[r2SCAN] Ir1 K1 Mn1 P2 [I-4m2, no. 119]: net magnetization = 0.38 Bohr magnetons per atom
[r2SCAN] In1 Ti1 Zn1 [P6₃/mmc, no. 194]: net magnetization = 0.00 Bohr magnetons per atom
[r²SCAN+U] Ba1 Br6 Cs1 Pu1 [P-31c, no. 163]: net magnetization = 0.56 Bohr magnetons per atom
[r2SCAN] PuGa2 [P6/mmm]: net magnetization = 1.83 Bohr magnetons per atom
[r2SCAN] Sr [R-3m, no. 166]: net magnetization = 0.08 Bohr magnetons per atom
[r²SCAN+U+rVV10] Cl6 H1 W1 [P-1, no. 2]: net magnetization = 0.00 Bohr magnetons per atom
[r²SCAN+rVV10] Cr2 Cs5 S6 [P1, no. 1]: net magnetization = 0.15 Bohr magnetons per atom
[r²SCAN+U] Ba1 Co1 O7 P2 [P2₁/c, no. 14]: net magnetization = 0.00 Bohr magnetons per atom
[r2SCAN] Co3Ni [P-6m2]: net magnetization = 1.52 Bohr magnetons per atom
[r²SCAN+rVV10] La2 Pu1 Rb3 Te6 [C2/m, no. 12]: net magnetization = 0.42 Bohr magnetons per atom
[r²SCAN+rVV10] Cs1 P1 S5 V1 [P-1, no. 2]: net magnetization = 0.12 Bohr magnetons per atom
[r²SCAN+rVV10] Cl7 Cs3 Os1 [P4/mbm, no. 127]: net magnetization = 0.00 Bohr magnetons per atom
[r²SCAN+U] MnWMoO6 [Pc]: net magnetization = 0.33 Bohr magnetons per atom
[r²SCAN+rVV10] Cl6 Cu1 Eu1 K2 [I4/mmm, no. 139]: net magnetization = 0.60 Bohr magnetons per atom
[r2SCAN] Co2 Mn1 [Cmmm, no. 65]: net magnetization = 2.30 Bohr magnetons per atom
[r2SCAN] Fe2 Nb1 Ni1 [P4/mmm, no. 123]: net magnetization = 0.71 Bohr magnetons per atom
[r²SCAN+rVV10] GaTiSe3 [P21/m]: net magnetization = 0.00 Bohr magnetons per atom
[r²SCAN+U] AlUTiO6 [P-31c]: net magnetization = 0.00 Bohr magnetons per atom
[r²SCAN+rVV10] Rh2 Te6 V1 [C2/m, no. 12]: net magnetization = 0.00 Bohr magnetons per atom
[r2SCAN] Nb2VCo9 [P4/mmm]: net magnetization = 0.45 Bohr magnetons per atom
[r2SCAN] Hg2 K3 O6 Pt1 [C2/m, no. 12]: net magnetization = 0.08 Bohr magnetons per atom
[r2SCAN] Li9SrCd3 [C2/m]: net magnetization = 0.00 Bohr magnetons per atom
[r2SCAN] Ti5 V1 Zn2 [I4/mmm, no. 139]: net magnetization = 0.26 Bohr magnetons per atom
[r²SCAN+rVV10] Co1 Rb2 Se2 [Ibam, no. 72]: net magnetization = 0.00 Bohr magnetons per atom